Calculated properties

We ran DFT (PBEsol) on ordered TiSi0.625Ge0.375 (P2/m) (remark: without LO-TO splitting) and found that its highest zone-center phonon is 386 cm-1.

When NbC (P-6m2) is calculated with DFT (PBE) (remark: without LO-TO splitting), the highest zone-center phonon is 485 cm-1. In the lab, NbC (Fm-3m) shows a zone-centre TO phonon of 567 cm⁻¹ (zone-centre optical mode, TO and LO not distinguished).

We ran DFT (PBE) on CsLiCrO4 (F-43m) (-1.5% biaxial strain in the (111) plane) (remark: without LO-TO splitting) and found that its highest zone-center phonon is 927 cm-1.

We ran MACE-MPA-0 (machine-learned potential) on VHfCN (P4/mmm) (remark: without LO-TO splitting) and found that its highest zone-center phonon is 584 cm-1.